Compound; Symmetry; Theory; V/N [Å^3/atom]
ordered W₀.₅Mo₀.₅O₃; No. 74; PET-OMAD-S (machine-learned potential); 13.9
ordered In₀.₅Ga₀.₅Sb; No. 156; PBE+D4; 32.0